## Cl interstitial in a stack of amorphous HfO2 between two TiN(001) electrodes with 5.2 more O per nm², distance to the outermost electrode plane 2.3 Å, interface 1, sheet density 8.6×10¹³ cm⁻²
DFT-PBEsol results
remark: one site in one model; the defect moves or rebonds away from this site; includes a wider rearrangement of the stack; not checked against measurements
defect formation energy for electrons exchanged with the electrode Fermi level, with respect to Cl2 molecules: 0.32 eV

## Mo on Al's site in a stack of amorphous Al2O3 between Mo(110) electrodes, site in the amorphous Al2O3 film with 4 O bonds, 9.0 Å from the electrode's outermost plane at interface 1, 8.9×10¹³ cm⁻²
DFT-r2SCAN results
remark: one site in one model; includes a wider rearrangement of the stack; a lone defect's would differ; not checked against measurements
formation energy at the electrode's Fermi level (against bcc Mo and fcc Al): 4.77 eV

## an O vacancy in a stack of amorphous Al2O3 between TiN(001) electrodes with 5.2 more O per nm², 3.9 Å from the electrode's outer plane at interface 1, in the amorphous Al2O3, at a site bonded to 3 Al, 8.6×10¹³ per cm²
DFT-HSE06 results
remark: one site in one model; not checked against measurements
defect formation energy for electrons exchanged with the electrode Fermi level, with respect to O2 molecules: 4.23 eV
energy change on transferring O from this site to an interstitial site within the gate metal (negative if favorable): 5.97 eV
energy to transfer this site's O onto an already vacant N site of the electrode (negative if energetically favourable): -0.23 eV
ΔE(O: this site → nearer interface), negative if favorable: 2.22 eV

## interstitial H in a stack of amorphous SiO2 between Ru(0001) electrodes with 1.1 more O per nm², distance 9.7 Å to the electrode's outermost atomic plane, interface 1, in the a-SiO2 layer, 10.5×10¹³ cm⁻²
LAK results
remark: one site in one model; a lone defect's would differ; only one void was searched; not checked against measurements
defect formation energy for electrons exchanged with the electrode Fermi level, with respect to H2 molecules: 1.82 eV

## single missing O atom in a stack of amorphous HfO2 between two Pt(111) electrodes, site in the amorphous HfO2 film with 4 Hf bonds, 7.5 Å from the electrode's outermost plane at interface 1, 9.9×10¹³ cm⁻²
LAK results
remark: one site in one model; the defect moves or rebonds away from this site; includes another atom's leaving its site; includes a wider rearrangement of the stack; a lone defect's would differ; run without spin; not checked against measurements
defect formation energy for electrons exchanged with the electrode Fermi level, with respect to O2 molecules: 2.86 eV
energy change on transferring O from this site to an interstitial site within the gate metal (negative if favorable): 3.82 eV

## O vacancy in an W(110)/amorphous HfO2/W(110) stack with 6.2 more O per nm², d = 1.4 Å from the electrode's outermost plane, interface 2, 1 Hf + 3 W coordination, 8.8×10¹³ cm^-2
DFT-HSE06 results
remark: one site in one model; not checked against measurements
defect formation energy for electrons exchanged with the electrode Fermi level, with respect to O2 molecules: 4.67 eV
energy change on transferring O from this site to an interstitial site within the gate metal (negative if favorable): 5.25 eV
ΔE(O: this site → nearer interface), negative if favorable: 0.68 eV

## N on O's site in a stack of monoclinic ZrO2(010) between TiN(001) electrodes with 5.5 more O per nm², 7.3 Å from the electrode's outer plane at interface 1, in the monoclinic ZrO2, at a site bonded to 3 Zr, 9.2×10¹³ per cm²
DFT-HSE06 results
remark: one site in one model; not checked against measurements
defect formation energy at the electrode Fermi level, referenced to N2 and O2 molecules: 4.04 eV

## O_C in a stack of (001)-oriented m-HfO2 between (001)-oriented TaC electrodes, 6-fold Ta-coordinated site in the electrode, 4.4 Å from interface 1, 7.5×10¹³ cm⁻²
DFT-r2SCAN results
remark: one site in one model; not checked against measurements
formation energy at the electrode's Fermi level (against O2 molecules and graphite): -2.63 eV

## a W vacancy in a stack of orthorhombic Hf0.5Zr0.5O2 between W(001) electrodes, in the electrode's outer plane at interface 1, at a site bonded to 2 Hf + 8 W, 7.5×10¹³ per cm²
LAK results
remark: one site in one model; the defect moves or rebonds away from this site; far spins add noise; not checked against measurements
formation energy at the electrode's Fermi level (against bcc W): 0.66 eV

## F on O's site in a stack of amorphous HfO2 and amorphous SiO2 between TiN(001) electrodes with 1.7 more O per nm², 2.1 Å from the electrode surface plane at interface 2 (a-SiO2), coordinated by 1 Si + 1 Ti, 8.6×10¹³ cm⁻²
DFT-HSE06 results
remark: one site in one model; not checked against measurements
defect formation energy at the electrode Fermi level, referenced to F2 and O2 molecules: -0.09 eV

## N substituting for O in an orthorhombic Hf0.5Zr0.5O2 stack between TiN(111) electrodes with 5.6 nm⁻² excess O, d = 1.3 Å from the electrode's outermost plane, interface 2, 3 Ti + 1 Zr coordination, 6.3×10¹³ cm^-2
DFT-r2SCAN results
remark: one site in one model; not checked against measurements
defect formation energy at the electrode Fermi level, referenced to N2 and O2 molecules: 2.24 eV

## extra H atom at an interstitial site in a stack of monoclinic HfO2(001) between TaN(001) electrodes, distance to the outermost electrode plane 1.8 Å, interface 1, sheet density 7.5×10¹³ cm⁻²
DFT-HSE06 results
remark: one site in one model; includes a wider rearrangement of the stack; not checked against measurements
defect formation energy for electrons exchanged with the electrode Fermi level, with respect to H2 molecules: -0.79 eV